First-principles data

| Formula | Symmetry | System | Method | Remark | Formation energy from the elements [eV atom⁻¹] |
|---|---|---|---|---|---|
| Mn2FeAl3 | P4/mmm | - | GGA-PBEsol | - | -0.27 |
| SrSbO3 | R3 | - | HSE | - | -2.03 |
| monoclinic Rb₂ZnAsH | #11 | - | r²SCAN | - | -0.46 |
| monoclinic TiMo₂NbC₄ | #12 | - | HSE | doubtful: it includes the strain energy of another functional's geometry | -0.42 |
| cubic Ti₃V₅Cr₁₆ | #215 | - | r²SCAN | doubtful: the reference from which the result counts may be unsound | 0.16 |
| orthorhombic GdYSc₂O₆ | #31 | - | SevenNet-l3i5+D3(BJ) (machine-learned potential) | - | -3.62 |
| tetragonal Nb₂CrRu | #123 | - | WC | doubtful: it includes the strain energy of another functional's geometry | -0.16 |
| UFeGa | P-62m | - | GGA-PBEsol | - | -0.20 |
| tetragonal ScAuAg | #107 | - | PET-OMat-S (machine-learned potential) | - | -0.60 |
| monoclinic Sc₃Zn₇Ga₂ | #12 | - | HSE | doubtful: it includes the strain energy of another functional's geometry | -0.30 |
| tetragonal ZrTaNb₂ | #123 | - | GGA-PBEsol | - | 0.06 |
| rhombohedral Co₄Ni₂Al₉ | #146 | - | PET-OMat-S (machine-learned potential) | - | -0.51 |
| hexagonal SnZnSe₂ | #186 | two-dimensional crystal, 1L nanosheet | rVV10 | - | -0.35 |
| orthorhombic ordered Pb₄SnSe₀.₅S₂.₅Te₂ | #38 | - | MACE-MPA-0 (machine-learned potential) | - | -0.42 |
| tetragonal antiperovskite Li₂HOCl | - | two-dimensional crystal, 1L nanosheet | r²SCAN+D3(BJ) | - | -1.72 |
| hexagonal Sc₂GeN | #194 | - | HSE | doubtful: it includes the strain energy of another functional's geometry | -1.40 |
| monoclinic Cu₄Zn₂SnPbS₈ | #6 | - | PET-OMAD-S (machine-learned potential) | - | -0.43 |
| tetragonal Rb₂AuBr₄ | #123 | - | GGA-PBEsol | - | -1.20 |
| hexagonal ScRuIn | #189 | - | GGA-PBEsol | - | -0.34 |
| monoclinic ordered SrNiSn₀.₅Si₁.₅ | #8 | - | r²SCAN | - | -0.50 |
| MgHf2S4 | C2/m | - | PET-OMat-S (machine-learned potential) | - | -1.50 |
| trigonal RbAg₃Se₂ | #164 | - | HSE | - | -0.53 |
| TiSTe | P2/m | - | rVV10 | - | -1.04 |
| tetragonal ZrIn₂Al | #139 | - | HSE | doubtful: it includes the strain energy of another functional's geometry | -0.36 |
| tetragonal MnCo₄Al₅ | #123 | - | optPBE-vdW | doubtful: it includes the strain energy of another functional's geometry | -0.53 |
| D024 TiPt₃ | #194 | - | GGA-PBEsol | - | -0.89 |
| hexagonal ScTiNi | #189 | - | SevenNet-0 (machine-learned potential) | - | -0.37 |
| Ag5PdAl9 | R3 | - | optB88-vdW | doubtful: it includes the strain energy of another functional's geometry | -0.08 |
| rhombohedral ordered Ta₀.₅Nb₀.₅ | #166 | - | optB88-vdW | - | 0.15 |
| Zr6AlN | R-3 | - | PET-OMAD-S (machine-learned potential) | - | -0.60 |
| Sn3AsTe2 | C2/m | - | GGA-PBEsol | - | -0.19 |
| Ti2VSe6 | C2/m | - | r²SCAN+D3(BJ) | doubtful: it includes the strain energy of another functional's geometry | -1.12 |